When a neutral Au monovacancy (V$_{Au}$) in rhombohedral Au6 Ba1 Si8 (R$\bar{3}$, rhombohedral) (calculated in a cell of 30 atoms) is calculated with r2SCAN, the DOS near E$_{F}$ (about ±0.4 eV) is 0.351 states/eV per atom. We ran PBEsol on Pt at the Ir position (Pt$_{Ir}$) in monoclinic Ca2 Ir1 Ni1 O6 (C2/m, monoclinic) (substituted fraction x = 1/4) and found that its DOS near E$_{F}$ (about ±0.4 eV) is 0.546 states/eV per atom, its spin polarization near the Fermi level is -19.84 %, its M$_{tot}$ per cell is 2.954 Bohr magnetons and its max. atomic spin moment m$_{s}$ is 0.698 Bohr magnetons. When ZrTi2Co2Si3 (Cmcm) is calculated with HSE12s, the DOS near E$_{F}$ (about ±0.4 eV) is 0.494 states/eV per atom and the ΔH$_{mix}$ relative to Zr$_{3}$Co$_{2}$Si$_{3}$ (Cmcm) and Ti$_{3}$Co$_{2}$Si$_{3}$ (Cmcm) is 26.63 meV/atom. We ran HSE06 on F at the N position (F$_{N}$) in δ-tungsten mononitride (F doping level: 12.5%) and found that its DOS near E$_{F}$ (about ±0.4 eV) is 0.319 states/eV per atom. When a neutral Sr-on-Ti antisite in Sr3TaTi2O9 (P-3m1) (45-atom cell) is calculated with rev-vdW-DF2, the DOS near E$_{F}$ (about ±0.4 eV) is 0.144 states/eV per atom. We ran LDA on tetragonal Ag2 Al1 Cu2 Ga1 Ti2 (P$\bar{4}$m2, tetragonal) (remark: doubtful: the cells may differ in a second way, such as a distortion that only some of them made, so their differences needn't come from the stated change) and found that its DOS near E$_{F}$ (about ±0.4 eV) is 0.603 states/eV per atom. When Tl at the Ga position (Tl$_{Ga}$) in cubic Bi1 Ga4 In1 (F$\bar{4}$3m, cubic) (Tl doping level: 25%) is calculated with HSE06, the DOS near E$_{F}$ (about ±0.4 eV) is 0.362 states/eV per atom. When Ga substituting for Si in La2RhSi3 (P6/mmm) (1 in 12) is calculated with LDA, the DOS near E$_{F}$ (about ±0.4 eV) is 0.521 states/eV per atom. When a neutral Zr monovacancy (V$_{Zr}$) in tetragonal N3 Y2 Zr1 (I4/mmm, tetragonal) (calculated in a cell of 30 atoms) is calculated with r2SCAN, the DOS near E$_{F}$ (about ±0.4 eV) is 0.110 states/eV per atom. When Cu at the Ni position (Cu$_{Ni}$) in hexagonal Al9 Ba1 Ni2 (P6/mmm, hexagonal) (substituted fraction x = 1/4) is calculated with PBEsol, the DOS near E$_{F}$ (about ±0.4 eV) is 0.370 states/eV per atom. We ran optB88-vdW on Sc substituting for Y in LaY2In9 (P4/mmm) (1 in 4) and found that its DOS near E$_{F}$ (about ±0.4 eV) is 0.452 states/eV per atom. We ran OFR2 on Cl at the S position (Cl$_{S}$) (3-fold site) in rhombohedral Cr6 La1 S8 (R$\bar{3}$, rhombohedral) (substituted fraction x = 1/16) and found that its DOS near E$_{F}$ (about ±0.4 eV) is 0.403 states/eV per atom. We ran r2SCAN on Rh substituting for Co in B2 CoFe (Pm-3m) (1 in 16) and found that its DOS near E$_{F}$ (about ±0.4 eV) is 0.487 states/eV per atom, its spin polarization near the Fermi level is -47.62 %, its M$_{tot}$ per cell is 76.11 Bohr magnetons and its max. atomic spin moment m$_{s}$ is 3.059 Bohr magnetons. When a neutral N interstitial in Mg14InSn (P4/mmm) (32-atom cell) is calculated with WC, the DOS near E$_{F}$ (about ±0.4 eV) is 0.399 states/eV per atom. We ran PBEsol on Zn substituting for Mg (site 5 of 5) in Mg15Co (P-6m2) (1 in 45) (remark: doubtful) and found that its DOS near E$_{F}$ (about ±0.4 eV) is 0.519 states/eV per atom and its M$_{tot}$ per cell is 2.314 Bohr magnetons. When hexagonal Hf6 In2 Pt1 (P$\bar{6}$2m, hexagonal) is calculated with r2SCAN+D3(BJ), the DOS near E$_{F}$ (about ±0.4 eV) is 0.827 states/eV per atom. When neutral C at an interstitial site (C$_{i}$) in tetragonal Cu6 Ni1 Zn1 (P4/mmm, tetragonal) (calculated in a cell of 32 atoms) is calculated with HSE06, the DOS near E$_{F}$ (about ±0.4 eV) is 0.238 states/eV per atom. When rhombohedral Bi1 Pt2 Se3 (R$\bar{3}$m, rhombohedral) is calculated with r2SCAN+D3(BJ), the DOS near E$_{F}$ (about ±0.4 eV) is 0.427 states/eV per atom. When W at the Mo position (W$_{Mo}$) in hexagonal Hf1 Mo1 N3 Zr1 (P6$_{3}$mc, hexagonal) (substituted fraction x = 1/8) is calculated with vdW-DF, the DOS near E$_{F}$ (about ±0.4 eV) is 0.460 states/eV per atom. We ran HSE06 on Pb substituting for Mg (site 1 of 2) in Mg2La (P63/mmc) (1 in 24) and found that its DOS near E$_{F}$ (about ±0.4 eV) is 0.815 states/eV per atom. When a neutral C interstitial in ScZr3Sn2 (P-4m2) (24-atom cell) is calculated with PBEsol, the DOS near E$_{F}$ (about ±0.4 eV) is 0.749 states/eV per atom. When In6NSb2PAs2 (Cm) is calculated with PBEsol, the DOS near E$_{F}$ (about ±0.4 eV) is 0.152 states/eV per atom and the ΔH$_{mix}$ relative to In$_{6}$NP$_{3}$As$_{2}$ (Cm) and In$_{6}$NSb$_{3}$As$_{2}$ (Cm) is 7.282 meV/atom. When Ga substituting for Ge (4-fold site) in GeS (Amm2) (1 in 12) is calculated with v2-sregTM, the DOS near E$_{F}$ (about ±0.4 eV) is 0.158 states/eV per atom. We ran HSE06 on Pb substituting for Bi in RhPdBi4 (P4/mmm) (1 in 16) and found that its DOS near E$_{F}$ (about ±0.4 eV) is 0.416 states/eV per atom.